{"compound": "orthorhombic As2SeS2", "space_group": "Cmc21, #36", "method": "r2SCAN+rVV10", "static dielectric constant ε_0": 10}
{"compound": "FeVO3", "space_group": "R-3", "method": "PBEsol+U", "static dielectric constant ε_0": 26}